compound & symmetry & case & method & remark & result \\
\hline
monoclinic C5Ta2WZr2(100) slab & C2/m & 13.8-Å-thick slab & DFT (PBEsol) & - & surface energy per unit area 3.52 J/m2 \\
RuFe2Al3 & P4/mmm & (110) surface, 6.2 Å film & HISS & doubtful: the cells may be in different spin or electronic states, so their differences needn't come from the stated change & workfunction 4.73 eV \\
PtNiPb2O6 & R3 & - & HSE12 & not the ground state & maximum local spin moment 1.767 μB \\
tetragonal Al2N8Sn3Zn3 & P-4 & neutral Sn monovacancy (site 2 of 2), 32-site supercell & hybrid DFT (HSE06) & - & computed widest gap in the density of states around E_F 0.411 eV; computed E_gap (HOMO-LUMO) 0.411 eV; net spin magnetic moment per cell 4 μB; maximum local spin moment 0.644 μB \\
BaRu2Ge2 & Fddd & (010) surface, 15.7 Å film & r2SCAN+SOC & doubtful: it includes the strain energy of another functional's geometry & surface energy per unit area 1.57 J/m2 \\
tetragonal CoSn2(101) slab & I4/mcm & 10.2-Å-thick slab & vdW-DF-C09 & - & workfunction 4.23 eV \\
PdTe8TiZr2 & - & neutral Te monovacancy (site 6 of 8) in a sheet, 36-site supercell, all Δμ = 0 relative to the elemental phases & r2SCAN+D3(BJ) & - & E_f 2.28 eV \\
NaO2Br & P21/c & neutral Br vacancy, 32-atom cell & DFT (r2SCAN) & doubtful & net spin magnetic moment per cell 0.500 μB; maximum local spin moment 0.202 μB \\
LuO2 & C2/m & Ti substituting for Lu, 1 in 8 & DFT (PBEsol) & - & net spin magnetic moment per cell 1 μB; maximum local spin moment 0.218 μB \\
SrSbAsO6 & P312 & (11-20) surface, 5.1 Å film & HSEsol & - & IP 7.53 eV \\
trigonal AsO6PtTl(11-20) slab & P312 & 10.2-Å-thick slab & hybrid DFT (HSE06) & - & IP 7.95 eV \\
K2NiF4-type Ca2O4Si & - & Sn on the Ca site, substituted fraction x = 1/10 & hybrid DFT (HSE06) & - & computed widest gap in the density of states around E_F 4.863 eV; computed E_gap (HOMO-LUMO) 4.863 eV \\
monoclinic Br4I4La3Sc & Cm & - & rVV10 & - & density of states N(E) averaged over approximately E_F ± 0.4 eV 0.828 states/eV per atom; Voigt–Reuss–Hill shear modulus 8.35 GPa; Hill-averaged Young's modulus 21.91 GPa; maximum zone-centre phonon frequency ω_max of the modelled cell 204.8 1/cm; energy of mixing ΔE_mix (reference states: ScIBr and LaIBr, both in space group P21/m) 12.92 meV per atom; Poisson's ratio (Voigt–Reuss–Hill average) 0.311 \\
orthorhombic AgCeSi2(001) slab & Cmcm & 8.3-Å-thick slab & HSE03 & doubtful: it includes the strain energy of another functional's geometry & surface energy per unit area 1.18 J/m2 \\
orthorhombic AuCo2Sc5 & Fmmm & neutral Au on the Sc site (site 3 of 3), 32-site supercell & DFT (r2SCAN) & - & density of states N(E) averaged over approximately E_F ± 0.4 eV 0.860 states/eV per atom \\
triclinic Al11FeLa & P-1 & neutral Al monovacancy (next to 12 Al, 1 Fe and 1 La), 26-site supercell & DFT (PBEsol) & - & density of states N(E) averaged over approximately E_F ± 0.4 eV 0.470 states/eV per atom \\
tetragonal HfO8Ti2W & P-4m2 & Mo on the W site, substituted fraction x = 1/4 & MS-B86bl & doubtful: it includes the strain energy of another functional's geometry & ΔE_sub -0.60 eV \\
triclinic Au3Ge2(100) slab & P-1 & 14.7-Å-thick slab & DFT (PBEsol) & - & computed electronic band gap 0.00 eV \\
orthorhombic Al7NiTi4 & Immm & neutral B interstitial, 36-site supercell & vdW-DF3-opt2 & - & density of states N(E) averaged over approximately E_F ± 0.4 eV 0.536 states/eV per atom \\
hexagonal BLiMnO3 & P-6 & neutral F interstitial, 36-site supercell & r2SCAN+rVV10 & not the ground state & net spin magnetic moment per cell 29 μB; maximum local spin moment 4.282 μB \\
cubic Cu4MgSc & F-43m & - & DFT (r2SCAN) & - & unit cell dimension a 7.002 Å \\
tetragonal Ge2IrLaMg(100) slab & I-4m2 & 6.2-Å-thick slab & DFT (r2SCAN) & - & density of states N(E) averaged over approximately E_F ± 0.2 eV 0.639 states/eV per atom \\
IrPd3Al4 & R3 & neutral Al vacancy (next to 6 Al, 1 Ir and 6 Pd), 32-atom cell & DFT (r2SCAN) & - & mean outward relaxation of the nearest neighbours around the defect -0.025 Å; largest atomic shift in the host crystal 0.063 Å \\
monoclinic PdSb5Ti10 & C2 & neutral Pd on the Ti site (6-fold site), 32-site supercell, all Δμ = 0 relative to the elemental phases & DFT (r2SCAN) & - & E_f 0.66 eV \\
La2Zn2In & P4/mbm & neutral In vacancy, 30-atom cell & DFT (r2SCAN) & - & density of states N(E) averaged over approximately E_F ± 0.4 eV 0.776 states/eV per atom \\
tetragonal AlBa2NbO6 & P4/mmm & neutral Ba monovacancy, 30-site supercell & HSEsol & doubtful: the moment doesn't fit the electron count, so bands are partly filled on this k-mesh & computed widest gap in the density of states around E_F 0.631 eV; computed E_gap (HOMO-LUMO) 0.000 eV; net spin magnetic moment per cell 1 μB; maximum local spin moment 0.360 μB \\
Sr3HfNb2O9 & P4/mmm & neutral O vacancy (site 2 of 4), 30-atom cell & DFT (PBEsol) & - & density of states N(E) averaged over approximately E_F ± 0.4 eV 0.210 states/eV per atom \\
cubic OSc3Sn & Pm-3m & neutral O monovacancy, 35-site supercell & DFT-LDA & - & density of states N(E) averaged over approximately E_F ± 0.4 eV 0.929 states/eV per atom \\
hexagonal GePdTi & P-62m & Nb on the Pd site, 5.56% Nb doping & r2SCAN+SOC & - & density of states N(E) averaged over approximately E_F ± 0.4 eV 0.565 states/eV per atom \\
monoclinic GeSi & P21/m & neutral Si monovacancy (next to 2 Ge and 2 Si), in the germanium-rich limit, using a cell of 48 atoms & DFT (r2SCAN) & - & E_f 2.87 eV \\
trigonal BaIrO6Pd & P312 & - & hybrid DFT (HSE06) & - & net magnetic moment μ 0.33 μB per atom \\
hexagonal BaCaGe2Ni4(11-20) slab & P-6m2 & 6.1-Å-thick slab & HSE12s & doubtful: it includes the strain energy of another functional's geometry & surface energy per unit area 1.11 J/m2 \\